Computed values

crystal; space group; case; functional; remark; result
beta-Ga2O3; C2/m; Al on Ga's site next to Zn on Ga's site, charge -1, on the Ga site with 6 O at 1.94 to 2.07 Å, atom: Al with 6 O at 1.84 to 2.03 Å, part of the defect; HSE06 ΔSCF on r2SCAN geometries; such values missed their lab check, which had only other elements; Al 2p BE shift referenced to the aluminum-on-gallium defect with charge 0 -0.55 eV
bare InAs(110); -; reaction AlMe3 → AlMe2* + Me* (dissociative adsorption), 1.57 nm² cell; RPBE//r2SCAN+rVV10; r2SCAN+rVV10 missed its lab check on barriers; "transition-state energy relative to the adsorbed state 0.35 eV; ETS − E(separated reactants) 0.27 eV; reverse barrier 0.13 eV"
amorphous In-Zn oxide (In:Zn = 1:2); -; "O atom (bonded to 2 In and 2 Zn; 2.68 Å from the defect) at an O vacancy holding one H (charge +1; as H on metal; the missing O was bonded to 2 In and 2 Zn; nearest metals Zn at 1.9 Å, In at 2.3 Å, Zn at 2.6 Å, In at 2.7 Å and Zn at 3.1 Å)"; DFT-r2SCAN; "such values missed their lab check; a learned potential made the glass"; "nuclear quadrupole coupling constant C_Q of ¹⁷O -1.61 MHz; quadrupolar asymmetry 0.29"
[Cd(HSO4)(H2O)5]+ (solvent: water); -; "octahedral, singlet, ligand bound by 1 sulfuryl O, protonated at sulfuryl O; ligand, in any protonation state: sulfate"; ωB97M-V/SMD//B3LYP-D4 with no outer waters; -; "Wiberg bond index between Cd and the ligand's sulphuryl O 0.10; lowest Cd–O(H2O) WBI 0.09; highest WBI among the Cd–H2O bonds 0.12"
amorphous GeS2; -; one N2 molecule, at one cell's bottleneck, centred 2.39 Å from the nearest atom of the undisturbed glass, closest contact N to S 2.88 Å, at the transition state; r2SCAN+rVV10; "a learned potential made the glass; the top is approximate, as no saddle converged"; "molecular Bader charge -0.05 e; bond distance within the molecule 1.113 Å; maximum atomic displacement of the glass 0.68 Å; glass strain energy 0.37 eV"
the gas-phase oxidative addition Ru(Me-amd)2(CO) + CH3CH2I → Ru(Me-amd)2(C2H5)I(CO); -; Me-amd: N,N'-dimethylacetamidinate; PW6B95-D3(BJ)//ωB97X-D3(BJ); "the same calculation in ωB97M-V missed its lab check on activation energies; backside and radical paths weren't searched"; enthalpy barrier at 298 K with respect to the free reactants on the singlet potential energy surface 48.6 kJ mol⁻¹
a-InGaO (In:Ga = 1:1); -; O atom (of those within 4 Å) whose 1s level changes most at an O vacancy (charge 0); r2SCAN with half a core hole; "such values missed their lab check; a learned potential made the glass; some sites may ionize in a larger cell; some sites aren't minima in HSE06; some sites include a lasting rearrangement of the glass"; "per-atom defect-induced shift of the O K-edge onset, averaged over the 5 O sites coordinated by 3 Ga -0.40 eV; avg. O K-edge XAS ΔE_onset (11 sites bonded to 2 In + 1 Ga, ref. same atom without defect) -0.46 eV; avg. O K-edge XAS ΔE_onset (3 sites bonded to 2 In + 2 Ga, ref. same atom without defect) -0.62 eV; per-atom defect-induced shift of the O K-edge onset, averaged over the 3 O sites coordinated by 3 In -0.31 eV; avg. O K-edge XAS ΔE_onset (3 sites bonded to 3 In + 1 Ga, ref. same atom without defect) -0.46 eV; avg. O K-edge XAS ΔE_onset (5 sites bonded to 1 In + 2 Ga, ref. same atom without defect) -0.16 eV"
low-density amorphous InGaZnO4 (5.53 g/cm³); -; "O vacancy holding one H (charge 0; as H on metal; the missing O was bonded to 2 In, 1 Ga and 1 Zn; nearest metals Ga at 1.8 Å, In at 2.0 Å, In at 2.5 Å, Zn at 2.6 Å and In at 3.2 Å)"; HSE06 on r2SCAN geometries; "not checked against measurements; a learned potential made the glass; this form is never the stable one in HSE06"; "standard deviation σ of the entire In, Ga and H hyperfine pattern in ESR 456.9 mT; square root of the second central moment of the full EPR spectrum due to In, Ga and H hyperfine interactions without the nucleus contributing most 11.8 mT; spin delocalization (participation ratio, fraction of the ~170-atom cell) 0.036"
the reaction Si3H8* → SiH3SiH2* + SiH3* on Si-terminated CoSi2(111) precovered with 0.7 iPr-dad per nm²; -; 1.49 nm² cell, iPr-dad: 1,4-diisopropyl-1,4-diazabutadiene; harmonic transition-state theory on RPBE//rev-vdW-DF2; the reactant is unbound in this method, so this means little; "base-10 logarithm of the forward reaction rate constant in s⁻¹ at 200 °C 0.8; base-10 logarithm of the forward reaction rate constant in s⁻¹ at 300 °C 2.7; base-10 logarithm of the forward reaction rate constant in s⁻¹ at 400 °C 4.1"
amorphous In-Ga-Zn-O (In:Ga:Zn = 1:3:2); -; "In atom (neighbours O at 2.12, 2.13, 2.14, 2.22, 2.26 and 2.27 Å; nearest metal Zn at 2.98 Å; 3.53 Å from the defect) at an O vacancy (charge +2; the missing O was bonded to 2 Ga; nearest metals Ga at 1.6 Å, Ga at 2.7 Å, Zn at 2.8 Å, Ga at 3.1 Å and In at 3.5 Å)"; HSE06 ΔSCF on r2SCAN geometries; "not checked against measurements; a learned potential made the glass; includes a lasting rearrangement of the glass; without the cell's charged background, about 0.2 eV higher per unit of positive charge"; In 3d BE shift vs. mean In BE of the defect-free film -0.50 eV
hafnon (HfSiO4); -; Sn_{Hf}, charge +1, spin 1/2, about C1 symmetry, nucleus: Si with 4 O at 1.60 to 1.66 Å, 1.66 Å from the atom with the most spin; PBEsol on HSE06 geometries; -; ∫(ρ↑ − ρ↓) dV over the atom's Voronoi cell -0.004 electrons
Sb-doped CdTe (F-43m, 2.3×10²⁰ cm⁻³, 1.56% of Te sites substituted); -; periodic impurity array (q = 0), undoped r2SCAN+rVV10 latt. params., w/o SOC; LAK on r2SCAN geometries; "not checked against measurements; its carriers are neither clearly free nor bound"; "doping-induced conduction band edge shift (aligned at the host cores) 0.027 eV; retained spectral weight at the conduction band minimum (CBM) 100 %; atom-projected weight of Sb at the conduction band edge EC 0.7 %"
HfO2; Pca21; Ti on Hf's site next to interstitial O, charge -1, spin 1/2, about C1 symmetry, nucleus: O with 1 Ti at 1.92 Å, 1 O at 2.02 Å and 2 Hf at 2.08 to 2.39 Å, part of the defect, 2.02 Å from the atom with the most spin; DFT-HSE06; "this charge is never the stable one; the electron may be partly the host's own"; l = 1 component of the spin population in the atom's PAW sphere 0.330 electrons
amorphous In-Ga-Zn oxide (In:Ga:Zn = 1:1:2); -; nearest metal to an H on metal at an O vacancy holding one H (charge +1); LAK on r2SCAN geometries; "such values missed their lab check; a learned potential made the glass; some sites include a lasting rearrangement of the glass"; "largest absolute ⁷¹Ga NQCC (C_Q) across 9 sites where that atom is Ga 18.1 MHz; 1σ variability of the ⁷¹Ga QCC magnitude (C_Q) among 9 Ga sites 3.8 MHz"
BH on Ir(100); -; -; r2SCAN+rVV10//rev-vdW-DF2; the same calculation in rev-vdW-DF2 missed its lab check; E_f (vs. BH3(g), H2(g)) -2.86 eV
dissociation of adsorbed BHCl into adsorbed BH and Cl on Rh(100); -; -; r2SCAN+rVV10//rev-vdW-DF2; the same calculation in rev-vdW-DF2 missed its lab check; activation energy from the adsorbed reactant 0.02 eV
a-InZnO (In:Zn = 5:1); -; "In atom (with a share of the trapped electrons; neighbours O at 2.10, 2.19 and 2.26 Å; nearest metal In at 3.26 Å; 1.86 Å from the defect) at an O vacancy (charge 0; the missing O was bonded to 4 In; nearest metals In at 1.9 Å, In at 2.3 Å, In at 2.5 Å, In at 2.7 Å and Zn at 3.1 Å)"; DFT-r2SCAN; "such values missed their lab check, which had only other elements; a learned potential made the glass; it may ionize in a larger cell"; "¹¹⁵In C_Q -261 MHz; quadrupolar asymmetry 0.32"
Sn-doped polar orthorhombic Hf0.5Zr0.5O2 (Pca2₁) with Sn on 6.25% of cation sites; -; Hf15Zr15Sn2O64 SQS (one configuration), (111) film strained biaxially by 0%, collective polarization reversal with role reversal of polar and spacer layers; r2SCAN+rVV10; not checked against measurements; "energy of the switched state relative to the initial state, with the dopant sites unchanged 0.1 meV per formula unit; c-axis spontaneous polarization, half the polarization change on switching 52.1 μC/cm2; spontaneous polarisation normal to the film surface, Ps,⊥ 30.4 μC/cm2"
zinc-blende ZnSe; -; nearest-neighbor V_{Se}–Li_{Zn} pair, global-minimum configuration found for each charge state; DFT-HSE06; not checked against measurements; "min eig(Pij), elastic dipole tensor, q = +1, EF − E_VBM = 0 (positive for expansion) 5.4 eV; second-largest principal value of the elastic dipole tensor Pij at q = +1 with the Fermi level at the valence band edge (positive sign for expansion) 7.8 eV; elastic dipole tensor, max. principal value (q = +1, EF at VBM, > 0 for expansion) 7.8 eV"
Cl on the Si site at the tetragonal MoSi2(110)‖bcc Ta(110) coincidence interface; -; 1 solute per 1.06 nm², 3:7 surface unit cell match, twist angle 24.7°, Ta strain 1.4% and -3.1%; DFT-r2SCAN; "not checked against measurements; an idealized interface, with no sites tried inside the Ta"; solute binding energy at the most stable site relative to a substitutional site in bulk MoSi2, negative if bound -1.45 eV
amorphous In-Ga-Zn-O (In:Ga:Zn = 1:4:1); -; "O atom (neighbours Ga at 1.90 Å (which has 4 O), Zn at 1.99 Å (5 O), Ga at 2.00 Å (3 O); 2.53 Å from the defect) at an O vacancy (charge 0; the missing O was bonded to 3 Ga; nearest metals Ga at 2.2 Å, Ga at 2.3 Å, Ga at 2.3 Å, Zn at 2.8 Å and Ga at 3.1 Å)"; LAK ΔSCF on r2SCAN geometries; "not checked against measurements; a learned potential made the glass; includes a lasting rearrangement of the glass"; O 1s BE shift vs. mean O BE of the defect-free film -0.64 eV
monoclinic ZrO2; No. 14; Ag_{Zr}, defect charge of +1; DFT-r2SCAN; "such values missed their lab check, which had only other elements; metastable, as the same atoms form a lower defect; the ground state's spin is unsure"; "Zr 3d EB(defective) − EB(pristine) in the initial-state picture for an atom 3.2 Å from the defect centre 0.20 eV; Zr 3d binding energy shift from the defect-free crystal in the initial-state approximation, for one atom 3.4 Å from the defect centre (lower value of 2 site types at this distance) 0.20 eV; initial-state chemical shift of the zirconium 3d binding energy, referenced to the perfect lattice, for the atom with the higher value of 2 distinct kinds lying 3.4 Å from the centre of the defect 0.27 eV; Zr 3d EB(defective) − EB(pristine) in the initial-state picture for an atom 3.5 Å from the defect centre 0.14 eV; Zr 3d EB(defective) − EB(pristine) in the initial-state picture for an atom 3.6 Å from the defect centre 0.08 eV; Zr 3d EB(defective) − EB(pristine) in the initial-state picture for an atom 3.7 Å from the defect centre -0.04 eV"
isolated calcium adatom on an unsupported 2H-WS2 monolayer; -; -; r2SCAN+rVV10; "depends on the cell's size; not checked against measurements"; ΔHf(q = 0) vs fcc Ca 0.89 eV
clean AlN(10-10); -; "C atom (in C4H10Ga; bonded to 2 H, C and Ga; one of 2 alike) of reacted GaEt3 (split into C4H10Ga (on Al and N) and C2H5 (on Al)), surface coverage 1.08 nm⁻²"; PBEsol ΔSCF on r2SCAN+rVV10 geometries; "not checked against measurements; other products may be lower"; C 1s BE shift from C bonded to 2 H, C and Ga in gaseous GaEt3 -0.17 eV